First-principles data

r²SCAN gives GaAl2BN4 in I-42m (-3% biaxial strain in the (001) plane) a unit-cell edge length a of 4.118 Å, a cell length c of 8.533 Å, a density of 4.373 g cm⁻³, an average nearest-neighbor distance ⟨dNN⟩ of 1.708 Å, a minimum first-shell distance around N of 1.603 Å and a largest N–ligand distance in the first coordination shell of 1.603 Å.